DFT results

## anatase cell of 12 TiO2 units with 4 Mg and 8 Sb occupying Ti positions, most stable of the configurations tested, unstressed, monoclinic Cm
r2SCAN+rVV10 results
remark: not checked against measurements
average bond length at the Sb sites: 1.984 Å
minimum Sb bond distance d_min: 1.886 Å
ECN of Sb: 5.9
largest Sb displacement magnitude u_max from ideal positions: 0.09 Å
average bond length at the Mg sites: 2.053 Å
minimum Mg bond distance d_min: 1.952 Å